wurtzite zinc oxide, (Vac(Zn)–Li(Zn)) defect complex, charge -1, spin 1, about C1 symmetry, nucleus: Zn with 4 O at 1.94 to 2.00 Å, 5.33 Å from the atom with the most spin; PBEsol on HSE06 geometries; ⁶⁷Zn quadrupolar coupling constant C_Q: 11.7 MHz; local spin population from Voronoi analysis: 0.012 electrons